First-principles data

According to PBE+D3(BJ), Bi2Te3 (space group R-3m) (remark: doubtful: the gap is so narrow that the bands may be inverted) has a me* of 0.08 mₑ. As measured, it has an electron mass of 0.58 m_e (tetradymite, density-of-states). At the DFT (r2SCAN) level, ZrSn3O8 (space group I-42m) shows a cell volume per atom of 11 Å3/atom. According to HSE06@PBE, an isolated sheet of LuTlPI (space group #160) (3 layers) has a calculated band gap of 1.4 eV. According to DFT (LDA), a sheet of As2S3 (space group P-1) (1 layer) has a conduction band minimum below the vacuum level of 3.8 eV. According to DFT (PBE), In substituting for Si in SiC (space group I-4m2) (under +0.5% of biaxial strain in the (001) plane, 1 in 16) (remark: doubtful) has a total spin magnetic moment of the cell of 0.280 μB and a largest on-site spin moment of 0.013 μB. At the HSE06@PBE level, the (001) surface of ferruccite (NaBF4) (space group Cmcm) (10.4 Å film) shows a calculated lowest direct bandgap of 10.31 eV. According to DFT (PBE), a Ge-on-As substitution (Ge(As)) (site 2 of 6) in GaAl₅As₆ (space group #8) (1 in 18) (remark: doubtful) has a total spin magnetic moment of the cell of 0.217 μB and a largest on-site spin moment of 0.016 μB. At the DFT (LDA) level, Sc₂Ge₂Se₅ (space group #164) shows a formation energy from the elements of -1.0 eV/atom. At the PET-OMAD-S (machine-learned potential) level, a Ga-on-Al substitution (Ga(Al)) (site 2 of 4) in TiTaAl₄ (space group #38) (1 in 24) shows a substitution energy of -0.1 eV. According to DFT (LDA), VCo₂Ni (space group #166) has a near-Fermi-level density of states (DOS, window half-width ≈ 0.4 eV) of 0.950 states/eV per atom and a largest on-site spin moment of 0.000 μB. At the DFT (PBEsol) level, TaNb₂N₅ (space group #36) shows an excess enthalpy over a mechanical mixture of Cmcm Ta₃N₅ and Cmcm Nb₃N₅ of 2.124 meV/atom and a hole effective mass (harmonic mean over directions) of 0.532 mₑ. According to DFT (PBE), the (010) surface of NbVO5 (space group Cm) (7.5 Å film) has a mean NN distance of 1.735 angstrom, an extent of the slab's atomic coordinates along the surface normal of 6.308 angstrom and a min. internuclear distance of 1.606 angstrom. According to DFT (PBE), CGe2Si5 (space group R3m) has a unit cell dimension a of 3.746 angstrom and a c lattice constant of 37.00 angstrom. According to hybrid DFT (HSE06), a (11-20) film of TaN (about 10 Å thick) has a calculated band gap of 0.0 eV. At the DFT (LDA) level, an Al-on-Mo substitution (Al(Mo)) in ordered W₀.₅Mo₀.₅S₀.₅Te₁.₅ (space group #156) (1 in 4) (remark: doubtful: it includes the strain energy of another functional's geometry) shows a substitution energy of 1.8 eV. At the DFT (PBE) level, a neutral Ti vacancy in TiNbO4 (space group I-4m2) (30-atom cell, from the pure elements) shows a formation enthalpy of 2.0 eV. At the rev-vdW-DF2 level, HfRuTiN₃ (space group #44) shows a near-Fermi-level density of states (DOS, window half-width ≈ 0.2 eV) of 0.377 states/eV per atom. At the SevenNet-0 (machine-learned potential) level, a N-on-O substitution (N(O)) in cubic antiperovskite K₃AuO (1 in 7) shows a substitution energy of 4.8 eV. According to DFT (PBEsol), a neutral C vacancy (V(C)) (site 4 of 5) in ordered Sn₀.₂Si₀.₈C (space group #160) (30-atom cell, from the pure elements) (remark: doubtful: it includes the strain energy of another functional's geometry) has a formation enthalpy of 4.1 eV. At the DFT (LDA) level, a (0001)-oriented film of Ni (about 12 Å thick) shows a work function of 5.5 eV. At the SevenNet-l3i5 (machine-learned potential) level, C substituting for N in Na3N (space group P6/mmm) (1 in 8) shows a substitution energy of 2.3 eV. According to DFT (PBEsol), a neutral H interstitial (Hᵢ) in LiHS (space group #40) (48-atom cell) has a largest displacement of a host atom of 1.480 angstrom. According to SCAN, the (110) surface of zinc-blende CdS (space group F-43m) (10.3 Å film) (remark: doubtful: it includes the strain energy of another functional's geometry) has a surface energy γ of 0.5 J/m². According to MACE-MPA-0 (machine-learned potential), a (1 0 0)-oriented ordered Mg₀.₈Zn₀.₂O surface (space group #12) (8.6 Å film) has a surface energy γ of 2.6 J/m².